Simulation summary

At the SCAN+rVV10 level, Y₄AsSe₃ (space group Cmmm, orthorhombic) shows a density of states within about 0.4 eV of the Fermi energy of 0.396 states/eV per atom.

According to mBEEF, Al substituting for In in Ba5InSi2 (space group Fmmm) (1 in 4) has a density of states within about 0.4 eV of the Fermi energy of 0.800 states/eV per atom.

According to optB88-vdW, TaBSe (space group R-3m) has a density of states within about 0.4 eV of the Fermi energy of 0.199 states/eV per atom.

At the r2SCAN+D3(BJ) level, SnY₂S (space group I4₁/amd, tetragonal) shows a density of states within about 0.4 eV of the Fermi energy of 0.230 states/eV per atom.

At the r2SCAN level, the point defect F_{N} (next to 6 Zr) in Zr₃HfN₄ (space group P4/mmm, tetragonal) (1 out of 16) shows a density of states within about 0.4 eV of the Fermi energy of 0.343 states/eV per atom.

At the HSE06 level, Cr₃WNb₄N₄ (space group P4mm, tetragonal) shows a density of states within about 0.4 eV of the Fermi energy of 0.276 states/eV per atom.

According to PBEsol, the neutral point defect Cᵢ in Pd₄W (space group R3̄m, rhombohedral) (35 atoms per supercell) has a density of states within about 0.4 eV of the Fermi energy of 0.964 states/eV per atom.

According to optB88-vdW, a neutral Ti vacancy (11-fold site) in Ti6PtTe2 (space group P-62m) (27-atom cell) has a density of states within about 0.4 eV of the Fermi energy of 0.942 states/eV per atom.

At the HSE06 level, Sc substituting for Y in YIrGa (space group Pnma) (1 in 8) shows a density of states within about 0.4 eV of the Fermi energy of 0.456 states/eV per atom.

According to PBEsol, the neutral point defect Nᵢ in InIr₂O₆ (space group P3̄1m, trigonal) (27 atoms per supercell) has a density of states within about 0.4 eV of the Fermi energy of 0.508 states/eV per atom, a spin polarisation of the electronic states near the Fermi level of -2.44 %, a total spin moment ms of the cell of 0.785 μB and a maximum atom-resolved spin moment of 0.127 μB.

At the r2SCAN+SOC level, the point defect Sb_{Ge} (site 1 of 3) in Ir₃La₂MgGe₄ (space group C222, orthorhombic) (1 out of 12) shows a density of states within about 0.4 eV of the Fermi energy of 0.520 states/eV per atom.

At the r2SCAN+rVV10 level, As substituting for S (site 3 of 6) in Ge3Bi2S6 (space group Cm) (1 in 18) shows a density of states within about 0.4 eV of the Fermi energy of 0.154 states/eV per atom.

According to r2SCAN+SOC, the point defect Al_{Ga} in GaPd₅Y (space group P4/mmm, tetragonal) (1 out of 4) has a density of states within about 0.4 eV of the Fermi energy of 0.357 states/eV per atom.

According to r2SCAN, the point defect Pb_{Sn} (site 2 of 3) in Sn₄IrNi₃La₂ (space group C222, orthorhombic) (1 out of 12) has a density of states within about 0.4 eV of the Fermi energy of 0.630 states/eV per atom.

According to HSEsol, BaSbAs2 (space group C2/m) has a density of states within about 0.4 eV of the Fermi energy of 0.057 states/eV per atom.

According to PBEsol, a neutral Pt vacancy (4-fold site) in SrPt2GaGe (space group P4/nmm) (30-atom cell) has a density of states within about 0.4 eV of the Fermi energy of 0.521 states/eV per atom.

According to PBEsol, the neutral point defect Va_{Ta} (next to 8 Ir and 4 Ta) in Ir₅Ta₃ (space group Cmmm, orthorhombic) (32 atoms per supercell) has a density of states within about 0.4 eV of the Fermi energy of 0.672 states/eV per atom.

According to optB86b-vdW, the neutral point defect Va_{Si} (site 3 of 11) in Ge₄Si₁₁C (space group Pm, monoclinic) (32 atoms per supercell) has a density of states within about 0.4 eV of the Fermi energy of 0.106 states/eV per atom.

At the vdW-DF-cx level, Zr₃HfC₂N₂ (space group Pmm2, orthorhombic) shows a density of states within about 0.4 eV of the Fermi energy of 0.238 states/eV per atom.

According to rMS-RPBEl, Mn substituting for Ta (site 2 of 2) in 6R-TaSe2 (space group R3m) (1 in 8) has a density of states within about 0.4 eV of the Fermi energy of 0.442 states/eV per atom, a spin polarisation of the electronic states near the Fermi level of -12.70 %, a total spin moment ms of the cell of 2.462 μB and a maximum atom-resolved spin moment of 3.348 μB.

At the PBEsol level, the neutral point defect Va_{Pd} in PdBa₄SeI₂ (space group P2/m, monoclinic) (32 atoms per supercell) shows a density of states within about 0.4 eV of the Fermi energy of 0.736 states/eV per atom.

At the rSCAN level, MgRh2Si (space group P4/mmm) shows a density of states within about 0.4 eV of the Fermi energy of 0.337 states/eV per atom.

At the HISS level, the point defect Pd_{Ni} in calcium nickel nitride (space group P4₂/mmc, tetragonal) (x_Pd = 25%) shows a density of states within about 0.4 eV of the Fermi energy of 0.362 states/eV per atom.

At the GAM level, a neutral N vacancy in HfZrCN (space group I-4m2) (32-atom cell) shows a density of states within about 0.4 eV of the Fermi energy of 0.262 states/eV per atom.